HSE06 on r2SCAN geometries gives a Zn atom (with a share of the trapped electrons; neighbours O at 1.98, 2.03 and 2.08 Å; nearest metal Zn at 2.49 Å; 2.49 Å from the defect) at interstitial H (charge -1; as a hydroxyl; nearest metals Zn at 2.2 Å, Zn at 2.4 Å, Zn at 2.5 Å, Zn at 2.5 Å and Zn at 2.6 Å) in amorphous ternary oxide containing indium and zinc in a mole ratio of 1 to 3 (remark: such values missed their lab check; a learned potential made the glass; it may ionize in a larger cell; metals trap two of the electrons, and in HSE06 such forms are almost never as stable as charge +1) a ⁶⁷Zn quadrupole coupling constant (C_Q) of 32.2 MHz and a η<sub>Q</sub> of 0.28.

HSE06 hybrid DFT predicts that S on O's site next to a vacancy of O in monoclinic HfO2 in P21/c (on the O site with 3 Hf neighbours at a mean 2.08 Å and the O site with 3 Hf neighbours at a mean 2.08 Å, net spin 1 μB at charge +3 and 0 μB at charge +2, in a metastable form at charge +2) (remark: it has rearranged away from the named sites; one charge is never the lowest (negative U); such values missed their lab check) has a FWHM at 0 K of the luminescence from electron capture by a centre of charge +3 of 0.57 eV.

HSE06 hybrid DFT predicts that a complex of nitrogen-site sulfur and hydrogen in an interstitial position in wurtzite GaN in P6<sub>3</sub>mc, hexagonal (net magnetization 1 μB (q = +1), 0 μB (q = 0), metastable geometry for q = +1) (remark: one charge is never the lowest (negative U); the pair isn't bound at some charges; such values missed their lab check) has a FWHM at 0 K of the luminescence from electron capture by a centre of charge +1 of 0.57 eV.

RPBE//rev-vdW-DF2 gives O<sub>2</sub>* on hfac-precovered Ru(0001) (1.3 hfac/nm²) (1.59 nm² cell, hfac: hexafluoroacetylacetonate) (remark: the same calculation in rev-vdW-DF2 missed its lab check on clean surfaces; an adsorbed state may be short-lived; it may split as it lands) an energy of adsorption (negative = exothermic) of -1.34 eV.

HISS gives N_O near the a-Al<sub>2</sub>O<sub>3</sub>/a-InGa<sub>3</sub>Zn<sub>2</sub>O<sub>8</sub> interface (6.3 angstroms inside the InGa<sub>3</sub>Zn<sub>2</sub>O<sub>8</sub> (amorphous) from interface 1) (remark: one site in one model; includes a wider rearrangement of the stack; an unsure charge correction; the same calculation in HSE06 missed its lab check) a +5/+4 trap level above the valence band edge of amorphous InGa<sub>3</sub>Zn<sub>2</sub>O<sub>8</sub> of 2.16 eV.

LAK on r2SCAN geometries gives an In atom (bonded to 5 O; 2.90 Å from the defect) at interstitial H (charge -1; as a hydroxyl; nearest metals Ga at 2.5 Å, In at 2.5 Å, In at 2.9 Å, In at 2.9 Å and Ga at 2.9 Å) in amorphous ternary oxide containing indium and gallium in a mole ratio of 2 to 1 (remark: such values missed their lab check, which had only other elements; a learned potential made the glass; metals trap two of the electrons, and in HSE06 such forms are almost never as stable as charge +1; includes a lasting rearrangement of the glass) a ¹¹⁵In nuclear quadrupole coupling constant (C_Q) of -145 MHz.

DFT (PBEsol) predicts that Ti transport along the coincidence interface of Mo(110) with β-Si<sub>3</sub>N<sub>4</sub>(0001) (15:2 supercell match, relative rotation 19.5°, with the strain (3.6% and 1.5%) applied to Si<sub>3</sub>N<sub>4</sub>) (remark: the same calculation in r2SCAN missed its lab check; an idealized interface) has a substitutional titanium energy relative to the most stable titanium state there of 0.00 eV, an energy of the Ti–vacancy complex on Mo sites above the most stable Ti configuration there of 0.94 eV and an energy penalty for Ti as an interstitial or interstitialcy relative to its most stable state there of 0.40 eV.

r2SCAN-D4/SMD//B3LYP-D4 predicts that the reaction of H<sub>2</sub>O<sub>2</sub> with Ge(OH)–OGeOH (model compound for GeO) in water that cleaves the Ge–O linkage but not the reagent's O–O bond (plus 3 explicit H2O, etchant conc. 1 M, proceeding associatively) (remark: this method missed its lab check; the change with temperature is unreliable) has a base-10 logarithm of the per-bond Eyring rate in s⁻¹ at 80 °C and an etchant concentration of 1 mol L⁻¹ of 7.4.

r2SCAN+rVV10 gives an MFM capacitor at V = 0 (film: Pca21 Hf<sub>0.5</sub>Zr<sub>0.5</sub>O<sub>2</sub> (001), both electrodes: TiN (111) with Ti termination) (8-cation-plane film, ordered alloy, TiN (rock salt) strained in-plane to the film, abrupt interfaces, single domain, P referenced to cubic fluorite, Nb replacing the metal in the electrode's interfacial plane at the top interface, P pointing away from the top interface) (remark: not checked against measurements; the film became distorted at an interface) a P<sub>z</sub>(mid-film structure) − P<sub>z</sub>(cubic fluorite) at zero field of 48.8 μC cm⁻², a D (mid-film) of 47.2 μC cm⁻², an out-of-plane strain at the film center relative to bulk with the same in-plane lattice parameters of 0.2 % and an average out-of-plane polar cation–anion displacement in the bulk of 0.29 Å.

r2SCAN on r2SCAN+rVV10 geometries gives a surface O atom (bonded to 3 Al, and to Ti of the adsorbate; level with the adsorbate-free surface's top heavy atom; O-Al 1.80 to 2.00 Å, O-adsorbate Ti 2.17 Å) beside intact adsorbed TiI4 on pristine (0001) facet of α-phase Al<sub>2</sub>O<sub>3</sub> (surface concentration Γ = 0.73 nm⁻²) (remark: partly dissociated, with a bond stretched by over 18%; at best metastable, as a reacted form is lower) a Bader effective charge of oxygen in the ground state of -1.58 e and a Bader charge on O in the core-hole state, including the charge of the hole of -0.95 e.

harmonic transition-state theory on r2SCAN+rVV10//rev-vdW-DF2 predicts that BH<sub>3</sub>* → BH<sub>2</sub>* + H* on Ir(111) precovered with 21.3 B/nm² (cell cross-section 1.03 nm^2) (remark: the same calculation in rev-vdW-DF2 missed its lab check on clean surfaces' barriers; the surface itself rearranges; the layer rearranges into a higher form than its reference, and a lower one may exist; the search may have missed a lower arrangement of the layer) has a log10 k<sub>fwd</sub> (s⁻¹) at 200 °C of 10.3, a log10 k<sub>fwd</sub> (s⁻¹) at 300 °C of 10.9, a log10 k<sub>fwd</sub> (s⁻¹) at 400 °C of 11.4, a log10(k<sub>rev</sub>/s⁻¹) at 300 °C, per site at unit coverages of 3.3 and a log10 of the reaction probability per incident gas molecule at 300 °C of 0.0.

RPBE//r2SCAN+rVV10 gives the etch step (*O)3SiF + CF3(g) → (*O)2SiF(CF3) + *O• (CF3• breaking the Si-O back bond, from the Si side) on F-terminated α-cristobalite SiO<sub>2</sub>(101) (4.9 F nm⁻²) (supercell cross-section 1.63 nm²) (remark: r2SCAN+rVV10 missed its lab check on barriers; a lower path may exist; semilocal DFT tends to lower or remove radicals' barriers) an E<sub>act</sub> (adsorbed reactants → TS) of 2.44 eV, a transition-state energy relative to the separated reactants of 2.62 eV, a reverse activation energy of 0.15 eV and an overall energy barrier (largest rise from any state to a later one) of 2.62 eV.